Computed values

Ca₄N₂HI [R3̄m]; optB88-vdW; V/N: 19.4 Å³/atom
Mn₂RhB₂ [Cmmm]; DFT (PBEsol); V/N: 9.3 Å³/atom